Simulation summary

MACE-MPA-0 (machine-learned potential) run on orthorhombic CdMgO2 (Pmmn) finished: lowest optical phonon at the zone centre (negative if imaginary) = 88.38 cm⁻¹
DFT (PBEsol) run on rhombohedral O3SrZr (R-3c) finished: lowest optical phonon at the zone centre (negative if imaginary) = -47.38 cm⁻¹
PET-OMat-S (machine-learned potential) run on tetragonal Ba2HfS2Se2 (I4/mmm), (001)-plane biaxial strain: +1.2% finished: lowest optical phonon at the zone centre (negative if imaginary) = 46.36 cm⁻¹
DFT (r2SCAN) run on monoclinic NiPd8RuV2 (C2/m), uniaxial strain ∥ [010]: +1.6% finished: lowest optical phonon at the zone centre (negative if imaginary) = -93.65 cm⁻¹
DFT (r2SCAN) run on zircon-type O4SiZr, (110)-plane biaxial strain: +4.5% finished: lowest optical phonon at the zone centre (negative if imaginary) = 161.8 cm⁻¹, mean electronic relative permittivity = 3.973, long-wavelength refractive index (mean over directions) = 1.993 [experimental value: unstrained O4SiZr (zircon, I41/amd): electronic permittivity = 3.84 (above 10^12 Hz), refractive index = 1.923 (white light)]
MACE-MPA-0 (machine-learned potential) run on triclinic CdPb5S2Se4 (P1) finished: lowest optical phonon at the zone centre (negative if imaginary) = 30.25 cm⁻¹
PET-OMat-S (machine-learned potential) run on cubic IrLa2Rh (Fm-3m) finished: lowest optical phonon at the zone centre (negative if imaginary) = 24.05 cm⁻¹
DFT (r2SCAN) run on tetragonal Al2Hg2Sr (I4/mmm) finished: lowest optical phonon at the zone centre (negative if imaginary) = 51.17 cm⁻¹